We ran DFT (LDA) on wurtzite GaN doped with 33.3% Sc on the cation sites ((0001) thin film under -2% biaxial strain, one quasirandom Ga32Sc16N48 supercell) (remark: the same calculation in HSE06 missed its lab check) and found that its theoretical band gap (counting any defect levels) is 2.9 eV. We ran rev-vdW-DF2 on r2SCAN+rVV10 geometries on single Y adatom on a free-standing pristine GaS monolayer (remark: not checked against measurements; a trap on the path costs more to leave; assumes that the spin changes freely) and found that its barrier to pass through the sheet from where it lands is 0.47 eV. We ran RPBE on rescaled r2SCAN geometries on a freestanding 0.76-nm-thick (110)-oriented thin film of NiSi2 (Fm-3m) (4-monolayer film, J ∥ [001], 300 K) (remark: not checked against measurements) and found that its ballistic conductance per width (Fermi level shifted by -0.2 eV) is 3.48 G₀/nm, its ballistic conductance per width (Fermi level shifted by -0.1 eV) is 3.81 G₀/nm, its ballistic conductance per width (Fermi level shifted by +0.1 eV) is 6.22 G₀/nm and its ballistic conductance per width (Fermi level shifted by +0.2 eV) is 6.60 G₀/nm. We ran r2SCAN+rVV10 on (cyclopentadienyl)tris(dimethylamido)hafnium adsorbed on a full inhibitor layer of methanesulfonic acid (bound by MeSO3H → CH3SO3* + ½ H2; 5.4 per nm²) on Cu(111) (clean surface) (surface cell area 1.48 nm²) (remark: the reference layer relaxed to a lower form) and found that its shortest distance from the molecule's H to an inhibitor's O is 2.45 Å, its height of the precursor's Hf above the undisturbed layer's top heavy atom is 3.8 Å and its net Bader charge of the adsorbed molecule is 0.03 e. When the gas-phase dissociative ionization e⁻ + AlS → Al + S⁺ + 2 e⁻ is calculated with r2SCAN-D4//ωB97X-D3(BJ) (remark: not checked against measurements), the thermochemical threshold energy at 0 K is 14.77 eV. When the gas-phase dissociative electron attachment e⁻ + HfCp2H2 → HfCp2H + H⁻ is calculated with r2SCAN-D4//ωB97X-D3(BJ) (remark: not checked against measurements), the thermochemical threshold energy at 0 K is 2.37 eV. We ran rev-vdW-DF2 on the reaction Zn(Me-amd)(C2H5)* → Zn(Me-amd)* + C2H5* on Ir(111) (Me-amd: N,N'-dimethylacetamidinate) (remark: an earlier saddle may be higher) and found that its Zn-C distance in the transition state (breaking bond) is 2.78 Å, its magnitude of the transition state's imaginary frequency (rigid slab) is 31 cm-1, its net Bader charge on the adsorbate in the transition state is 0.07 e and its zero-point correction to the forward barrier is 0.02 eV. We ran rev-vdW-DF2 on 3R-stacked bilayer MoSe2 (AbA BcB) (layers pressed together at 0.5 GPa, registry given from bottom to top, anions as capital letters) (remark: not checked against measurements) and found that its theoretical band gap is 1.1 eV. We ran ωB97M-V//ωB97X-D3(BJ) on the gas-phase dissociative ionization e⁻ + CrO2Me2 → CrO2Me + CH3⁺ + 2 e⁻ (remark: not checked against measurements; unsure, as CCSD(T) disagrees; the double hybrid and the other functionals disagree) and found that its thermochemical threshold energy at 0 K is 11.97 eV. When the reaction N-H* + MoO2Cl2 → N-MoO2Cl* + HCl on AlN(0001) with every outermost Al atom capped, 75% by NH2 and 25% by NH3 (supercell area 1.00 nm², p_gas = 10 Pa) is calculated with transition-state theory on HSE06-D3(BJ)//r2SCAN+rVV10 (remark: r2SCAN+rVV10 missed its lab check on sticking probabilities; a higher saddle may lie on the way; a lower path may exist; includes a surface proton's move; other bonds change too; the adsorbed by-product has given its proton to another atom; the polar slab has an unscreened field; the saddle may be that of another motion), the log10 of the net rate per site in s⁻¹, ignoring competing reactions (150 °C) is 1.0, the log10 of the net rate per site in s⁻¹, ignoring competing reactions (250 °C) is 0.5, the log10 of the net rate per site in s⁻¹, ignoring competing reactions (350 °C) is 0.1 and the log10 of the net rate per site in s⁻¹, ignoring competing reactions (450 °C) is -0.2. When a C atom (bonded to 3 H and C; one of 4 alike) of intact adsorbed SiH3(NiPr2) on bare MgO(100) surface (surface concentration Γ = 0.71 nm⁻²) is calculated with r2SCAN+rVV10, the bond length C-H is 1.09 Å, the bond length C-C is 1.53 Å and the height above the adsorbate-free surface's top heavy atom is 4.5 Å. We ran ωB97M-V//PBE0-D3(BJ) on the gas-phase reaction SnF4(OH2) → SnF4 + H2O (remark: not checked against measurements) and found that its bond dissociation enthalpy at 298 K is 71.0 kJ/mol, its Gibbs energy of reaction at 298 K and 1 bar is 34 kJ/mol, its Gibbs energy of reaction at 500 K and 1 bar is 9 kJ/mol and its Gibbs energy of reaction at 700 K and 1 bar is -16 kJ/mol. We ran DFT-r2SCAN on an O atom (bonded to 3 Ga; 3.62 Å from the defect) at an O vacancy holding two H (charge +2; as one H on metal and a hydroxyl; the missing O was bonded to 4 Ga; nearest metals Ga at 1.8 Å, Ga at 2.0 Å, Ga at 2.2 Å, Ga at 2.2 Å and Ga at 3.3 Å) in amorphous oxide of In and Ga in the atomic ratio 1:2 (remark: such values missed their lab check; a learned potential made the glass) and found that its quadrupole coupling C_Q of ¹⁷O is 6.08 MHz and its field-gradient asymmetry η is 0.27. When gaseous c-C2H4O (name: ethylene oxide) is calculated with binary-encounter-Bethe (BEB) theory on Hartree-Fock orbitals with an ωB97M-V threshold (remark: not checked against measurements), the total electron-impact ionization cross section at 12 eV is 0.237 Å², the total electron-impact ionization cross section at 15 eV is 0.768 Å², the total electron-impact ionization cross section at 20 eV is 1.98 Å², the total electron-impact ionization cross section at 30 eV is 4.06 Å², the total electron-impact ionization cross section at 50 eV is 5.99 Å² and the total electron-impact ionization cross section at 70 eV is 6.54 Å². We ran DFT-HSE06 on ZrNiH3 (Cmcm) (r2SCAN structure, axes a < c < b) and found that its ballistic conductance per area (across the (001) plane) is 0.451 ×10¹⁵ S/m², its ballistic conductance per area (across the (100) plane) is 0.575 ×10¹⁵ S/m², its ballistic conductance per area (across the (010) plane) is 0.430 ×10¹⁵ S/m², its ballistic conductance per area (across the (110) plane) is 0.571 ×10¹⁵ S/m², its ballistic conductance per area (across the (101) plane) is 0.565 ×10¹⁵ S/m² and its ballistic conductance per area (across the (011) plane) is 0.445 ×10¹⁵ S/m². We ran ωB97M-V//r2SCAN+rVV10 on the reaction Ru(tmm)(CO)3 → RuC7H6O3* (in which the surface's Si-N bond parts; Ru(tmm)(CO)3 = tricarbonyl(trimethylenemethane)ruthenium) on a-Si2N2O (NH2: 1.7 nm⁻², OH: 3.4 nm⁻², NH: 3.4 nm⁻²) (surface cell area 1.18 nm²) (remark: not checked against measurements; its edge-sharing tetrahedra may be unusually reactive; one patch of a glass that a learned potential made; the slab has a lower form) and found that its reaction energy (from the separated reactants to the adsorbed products) is -0.55 eV.